First-principles data

Q: What does rVV10 give for monoclinic C$_{8}$H$_{10}$Se$_{4}$ (space group P2$_{1}$, No. 4)?
A: The bulk elastic modulus is 13 GPa.

Q: What does PET-OMAD-S (machine-learned potential) give for Ti2GaSi (space group P63/mmc)?
A: The bulk elastic modulus is 104 GPa.

Q: What does MACE-MPA-0 (machine-learned potential) give for Sc4RuPd2Zn (space group R-3m)?
A: The bulk elastic modulus is 96 GPa.

Task: estimate the PET-MAD-S 1.6 (machine-learned potential) result for Rb2LiGaF6 (space group Fm-3m) (on the lattice of K2LiGaF6).
Answer: bulk elastic modulus 77 GPa